Computed values

AgTaF6 (P-31c) was studied in r²SCAN, where its ⟨q_Bader⟩(Ag) equals 0.87 e, its ⟨q_Bader⟩(Ta) equals 3.29 e and its ⟨q_Bader⟩(F) equals -0.69 e. tetragonal Mn2Co2NiIrAl2 (P-4m2) was studied in r²SCAN, where its density of states at the Fermi level with spin-orbit coupling equals 0.28 per eV per atom and its E_coh (SOC) equals 4.77 eV atom⁻¹.